Computed values

| Crystal | Space group | Case | Functional | Density of states within about 0.2 eV of the Fermi energy [states/eV per atom] | Total energy per atom referenced to zero strain [meV atom⁻¹] | Half-trace of the in-plane stress tensor (compression negative) [GPa] |
|---|---|---|---|---|---|---|
| MoN (molybdenum nitride) | P63/mmc, No. 194 | -2.4% equibiaxial strain in (10-10) | rMS-RPBEl | 0.360 | 29.55 | -19.65 |